Calculated properties

## Na2Zn2S3 (P21/c)
DFT (r2SCAN) results
crystal density: 3.04 g/cm3
ΔE vs. competing phases: 51 meV per atom
cohesive energy per atom: 3.07 eV per atom

## PdN6O14 (P21/c)
r²SCAN+rVV10 results
enthalpy of formation: -0.2 eV per atom